Simulation summary

Pt6Si3Ge in C2/m; PET-OMat-S (machine-learned potential); modulus of rigidity (Hill average): 65.10 GPa; E_Hill: 175.3 GPa; ω_max(Γ) of the simulation cell: 369.8 1/cm; ΔH_mix relative to Pt3Ge2 (Cmcm) and Pt3Si2 (Cmcm): -4.012 meV/atom; Hill-averaged Poisson ratio: 0.346; longitudinal acoustic velocity (polycrystalline average): 4.424 km s⁻¹
TaRuN in P4/nmm; r²SCAN (remark: doubtful: it includes the strain energy of another functional's geometry); formation energy per atom: -0.69 eV/atom